| compound | space group | case | functional | remark | result |
|---|---|---|---|---|---|
| HgSnBi2 | Fm-3m | (110) surface, 5.4 Å film | PBEsol | - | surface energy per unit area 0.26 J m⁻² |
| CuAu₂Pd₅ | Pbam | neutral Pd vacancy defect (VPd) (site 3 of 3), 32-atom cell, from the pure elements | optPBE-vdW | doubtful: it includes the strain energy of another functional's geometry | formation energy E_f 0.87 eV |
| TiNi martensite (1 0 0) surface | - | 8.4 Å film | MGGAC | - | vacuum work function 3.17 eV |
| CoIrZr₂ | P4/mmm | Nb incorporated on the Zr sublattice (NbZr), 1 in 16 | r²SCAN | not the ground state | unit-cell edge length a 4.570 angstrom; c-axis lattice parameter 3.299 angstrom; ⟨d⟩ from the doped site to its 8 NNs 2.781 angstrom; volume change per atom -0.639 % |